Compound & System & Method & Remark & E_b(H) at constant q = 0 (vs. free H atom, E_b > 0 means bound) [eV] & E_b(H) at constant q = -1 (vs. free H atom, E_b > 0 means bound) [eV] & E_bind relative to an isolated H atom (Fermi energy at the 4H-SiC VBM, positive for exothermic binding) [eV] & BE w.r.t. free H atom (positive = bound, midgap E_F in 4H-SiC) [eV] & Energy gain on capture of a neutral H atom from vacuum (Fermi level at the 4H-SiC conduction-band minimum, positive if exothermic) [eV] \\
\hline
B on Si's site with added H near the interface of nitrided SiO2 on the polar faces of 4H-SiC & 3.7 Å into the 4H-SiC from interface 1, the Si face, (0001), of 4H-SiC against nitrided SiO2 & r2SCAN meta-GGA & one site in one model; not checked against measurements & 3.80 & 1.53 & 3.80 & 3.20 & 1.90 \\